Compound & Case & Method & Remark & Energy relative to the bulk cubic (fluorite, Fm-3m) phase and free H2O at 0 K [meV per cation] \\
\hline
self-standing CeO$_2$(111) film of 5 cationic layers derived from the bulk Fm-3m fluorite structure & 3 H$_2$O adsorbed on each surface per 51 Å² cell & one-shot HSE06 on r²SCAN+rVV10 orbitals and geometries & not checked against measurements & 77.2 \\